Crystal  Symmetry  Case  Functional  Remark  Result
SrAl2Te4  Cccm  Sb substituting for Te (site 2 of 2), 1 in 24  DD-r²SCANH  -  calculated energy separation between the highest filled and lowest empty states 1.193 eV; net spin magnetisation per cell 1 Bohr magnetons; largest on-site spin moment 0.484 Bohr magnetons
Y3Ir2NiAl3  P31m  neutral Y vacancy, 27-atom cell, from the pure elements  DFT-HSE06  doubtful: it includes the strain energy of another functional's geometry  energy of formation 3.90 eV
InAl2As3 (indium aluminum arsenide)  #9  (010) surface plane, 18.5 Å film  DFT-HSE06  -  average nearest-neighbor distance 2.476 angstrom; extent of the slab's atomic coordinates along the surface normal 16.88 angstrom; shortest nearest-neighbor distance 2.412 angstrom
intermetallic FeIr2Pt(100)  #119  3.8 Å film  DFT-HSE06  -  DOS near E_F (about ±0.2 eV) 0.401 states/eV per atom; spin polarization P close to the Fermi level 1.19 %; largest on-site spin moment 3.621 Bohr magnetons
Ba2In3GaO8 (barium indium gallium oxide)  #166  -  DFT-PBEsol  -  formation energy from the elements -1.98 eV per atom
Ga3AlN4 (gallium aluminum nitride)  #160  (11-20) surface plane, 6.3 Å film  DFT-r2SCAN  -  VBM depth below vacuum 5.92 eV
delafossite ScAgO2  -  -  optB88-vdW  -  formation energy from the elements -2.58 eV per atom
Sr6NbO8  Fm-3m  neutral O vacancy (5-fold site), 30-atom cell  DFT-PBEsol  -  DOS near E_F (about ±0.4 eV) 0.416 states/eV per atom
intermetallic Sr2Ag2In  -  (101)-cut slab, about 9 Å thick (on the ordered crystal's own axes), with Ca for the outermost Sr  DFT-PBEsol  -  average nearest-neighbor distance 2.923 angstrom; thickness between the outermost atoms 8.282 angstrom; nearest-neighbor distance between a substituted site and the rest of the film 2.899 angstrom
La6BiSe5 (lanthanum bismuth selenide)  #12  (010) surface plane, 19.5 Å film  DFT-PBEsol  -  surface formation energy 0.97 J m⁻²
AuBiTe (gold bismuth telluride)  #198  (001) surface plane, 10.3 Å film  DFT-r2SCAN  -  surface formation energy 0.26 J m⁻²
Y2O2BrI  #99  Te_Br defect, 1 in 4  HSE06+D3(BJ)  -  substitutional energy 3.01 eV